DFT results

BiCuOS (bismuth copper oxysulfide) (space group P4/nmm, no. 129) was studied in r²SCAN, where its electron mass m* in the basal (ab) plane equals 0.26 m₀ and its electron effective mass along [001] equals 1.2 m₀.

MgCrSi4O10 (space group P4/ncc, no. 130) was studied in r2SCAN+U, where its electron mass m* in the basal (ab) plane equals 0.67 m₀ and its electron effective mass along [001] equals 0.61 m₀.

calcium-ferrite-type CaGa2O4 (space group Pnma) was studied in r²SCAN, where its b-axis electron effective mass equals 0.29 m₀, its electron effective mass along [100] equals 0.33 m₀ and its electron effective mass along [001] equals 0.37 m₀.

Within r2SCAN+rVV10, potassium yttrium neptunium telluride (K2YNpTe4) (space group P2/m, no. 10) is found to have a b-axis electron effective mass of 0.48 m₀, an electron mass 4° off the a-axis of 0.55 m₀ and an electron effective mass m_e* at 4° from the (001) normal of 0.78 m₀.

Within r2SCAN+rVV10, rubidium indium bromide (RbIn5Br6) (space group C2/m, no. 12) is found to have an electron effective mass at 4° from [10−1] of 0.36 m₀, an electron effective mass at 4° from [101] of 0.42 m₀ and a b-axis electron effective mass of 0.48 m₀.

Within r2SCAN+U+rVV10, Cr3TeI6Br (space group P3m1, no. 156) is found to have an electron mass m* in the basal (ab) plane of 0.67 m₀ and an electron effective mass along [001] of 2.2 m₀.

manganese niobium oxide (MnNbO4) (space group C2/m, no. 12) was studied in r2SCAN+U, where its b-axis electron effective mass equals 0.46 m₀ and its electron effective mass at 27° from [101] equals 4.3 m₀.

francium neodymium cadmium selenide (FrNdCdSe3) (space group Cmcm, no. 63) was studied in r2SCAN+rVV10, where its electron effective mass along [001] equals 0.26 m₀, its electron effective mass along [100] equals 0.27 m₀ and its b-axis electron effective mass equals 0.34 m₀.